First-principles data

We ran RPBE//rev-vdW-DF2 on CH3CH(CH3)O-covered Al-terminated Al3Ti(110) (1.4 nm² cell) (remark: not checked against measurements; the surface itself rearranges; at best metastable in rev-vdW-DF2; may be far too high, as forms that rebuild the surface were set aside) and found that its adlayer energy of formation normalized per adsorbate, 7.1 adsorbates per nm², reference gases CH4, H2O and H2 is 3.50 eV.
We ran HSE06-D3//r2SCAN+rVV10 on HCOOH on the rutile TiO2 (110) surface, bare (coverage 0.87 per nm², reacted: split into CHO2 (on Ti) and H (on O), 1 O-H bond opened) (remark: depends on the slab's thickness; other products may be lower) and found that its adsorption energy with surface reaction, referenced to the gas-phase molecule (exothermic negative) is -2.17 eV.
We ran optB88-vdW//rev-vdW-DF2 on POF3/Mo(110) (remark: the same calculation in rev-vdW-DF2 missed its lab check on binding energies) and found that its harmonic Gibbs free energy of adsorption at 10 Pa and 200 °C is -0.58 eV, its harmonic Gibbs free energy of adsorption at 10 Pa and 300 °C is -0.33 eV and its harmonic Gibbs free energy of adsorption at 10 Pa and 400 °C is -0.08 eV.
When the Si-Si cleavage reaction between F⁻(aq) and the Si(SiH3)(OH)F-SiH3 cluster model of silicon (3 further explicit waters, etchant at 1 mol/L, associative path) is calculated with DLPNO-CCSD(T)/CBS//B3LYP-D4 plus ωB97M-V/SMD solvation (remark: this method missed its lab check; the change with temperature is unreliable), the log10 of the reaction rate per bond in 1/s from the Eyring equation at 80 °C with 1 M etchant is 3.5.
When the reaction O-H* + RuCpEt(CO)2 → O-Ru(C5H5)(CO)2* + C2H6 (RuCpEt(CO)2 = dicarbonyl(cyclopentadienyl)(ethyl)ruthenium) on TiN(111) + 1 ML O (next-layer N sites) + 1/3 ML H (on O) (0.93 nm² cell) is calculated with r2SCAN+rVV10 (remark: not checked against measurements), the overall energy change of reaction from isolated reactants to isolated products is -0.96 eV.
We ran rev-vdW-DF2 on surface-bound CHC on the Al-terminated (001) plane of theta-phase CuAl2 (1.46 nm² cell) (remark: the surface itself rearranges) and found that its WF at 2.7 per nm² is 3.93 eV, its average QTAIM (Bader) charge per adsorbate at 2.7 nm⁻² is -2.72 e, its WF at 6.2 per nm² is 3.80 eV, its average QTAIM (Bader) charge per adsorbate at 6.2 nm⁻² is -2.57 e, its WF at 10.9 per nm² is 3.52 eV and its average QTAIM (Bader) charge per adsorbate at 10.9 nm⁻² is -1.92 e.
When the surface reaction TiBr2(ads) + H(ads) → TiBr(ads) + HBr(ads) on Si-terminated C49 TiSi2(021) (a < c < b setting) is calculated with rev-vdW-DF2, the TS Ti···Br distance (bond cleavage) is 3.40 angstrom, the Br···H distance in the TS geometry (bond making) is 1.48 angstrom, the absolute value of the transition-state imaginary frequency, frozen slab is 19 cm⁻¹, the net charge on the adsorbate at the saddle point (Bader partitioning) is 0.58 e and the zero-point energy correction to the forward activation energy is -0.03 eV.
We ran r2SCAN with semicore states on an In atom (bonded to 5 O at 2.03 to 2.28 Å) in a-InGaZnO4 at a low density of 5.24 g/cm³ (defect-free, quenched sample 6) (remark: such values missed their lab check, which had only other elements; a learned potential made the glass) and found that its indium-115 quadrupolar coupling C_Q is -406 MHz.
When an isolated 1.36 nm thick (110) slab of MoSi2 (molybdenum disilicide) [I4/mmm, no. 139] (6 atomic layers, 300 K, current along [1-1-1]) is calculated with PBEsol on rescaled r2SCAN geometries (remark: not checked against measurements), the ballistic conductance per unit width is 5.87 G₀/nm, the specific ballistic conductance G_b/A is 0.336 ×10¹⁵ S/m², the ballistic conductance per unit area relative to bulk is 2.16 and the conductivity relative to bulk at the same constant relaxation time is 1.33.
When Mo_i in Al5Mo [R-3c, no. 167] is calculated with PBEsol + transition-state theory with r2SCAN vibrations (remark: the same calculation in r2SCAN missed its lab check on diffusion in compounds; its lowest form is Mo on Al's site plus Al interstitial; a lower path may exist), the base-10 logarithm of the c-axis defect diffusivity in cm²/s at 300 °C is -9.2.
We ran r2SCAN-D4//ωB97X-D3(BJ) on gaseous RhOF2 (name: difluorooxorhodium) (remark: not checked against measurements; the double hybrid and the other functionals disagree) and found that its first VDE of the corresponding monoanion is 3.54 eV.
When a B_Si-N_Si pair in diamond cubic silicon [Fd-3m, no. 227] (charge -1, spin 1/2, about C3v symmetry, nucleus: Si with 4 Si at 2.36 to 2.39 Å, 8.16 Å from the atom with the most spin, mean of 6 alike) is calculated with HSE06 (remark: sensitive to the k-mesh; rough, as it's sensitive to the k-mesh; the isotropic part lacks core polarization), the isotropic hyperfine interaction with the ²⁹Si nucleus is -4.90 MHz and the ²⁹Si anisotropic HFCC A_aniso (A∥ = A_iso + 2A_aniso) is -0.09 MHz.
We ran r2SCAN-D4//PBE0-D3(BJ) on the gas-phase reaction Lu(NEtMe)3 → Lu(NEtMe)2 + NEtMe (remark: not checked against measurements) and found that its reaction enthalpy for bond cleavage at 298 K is 332.1 kJ/mol.
When Hf_Al in theta-alumina (in its lowest form at each charge) is calculated with HSE06 (remark: the supercell may bias an open shell's anisotropy; not checked against measurements), the CTL (0/-1) referenced to the valence band edge, cell volume changed hydrostatically by -1.5% is 5.848 eV, the CTL (0/-1) referenced to the valence band edge, cell volume changed hydrostatically by +1.5% is 5.810 eV, the (0/-1) charge transition level above the VBM at -2% biaxial strain in the (001) plane is 5.818 eV, the (0/-1) charge transition level above the VBM at +2% biaxial strain in the (001) plane is 5.829 eV, the (0/-1) charge transition level above the VBM at -1% strain under uniaxial stress along [100] is 5.862 eV and the (0/-1) charge transition level above the VBM at +1% strain under uniaxial stress along [100] is 5.801 eV.
When (cyclopentadienyl)tris(dimethylamido)hafnium adsorbed on a full inhibitor layer of butyl(dimethylamino)dimethylsilane (bound by SiMe2(nBu)(NMe2) + H* → SiC6H15* + C2H7N; 2.1 per nm²) on a-SiO2 with a surface OH coverage of 4.1 per nm² (1.45 nm² cell, gas at 10 Pa) is calculated with transition-state theory on rev-vdW-DF2//r2SCAN+rVV10 (remark: not checked against measurements; one patch of a glass that a learned potential made; the slab has a lower form; with estimated vibrations), the log₁₀ of the equilibrium fractional surface coverage of the undissociated molecule at 250 °C, reactions excluded is -9.3.
We ran ωB97X-D3(BJ) on gaseous CrO2Br⁻ (triplet, anion of: bromodioxochromium) and found that its ω_1 (harmonic, 6 modes in ascending order) is 146 cm⁻¹, its ω_2 (harmonic, 6 modes in ascending order) is 173 cm⁻¹, its ω_3 (harmonic, 6 modes in ascending order) is 218 cm⁻¹, its ω_4 (harmonic, 6 modes in ascending order) is 365 cm⁻¹, its ω_5 (harmonic, 6 modes in ascending order) is 1009 cm⁻¹ and its ω_6 (harmonic, 6 modes in ascending order) is 1011 cm⁻¹.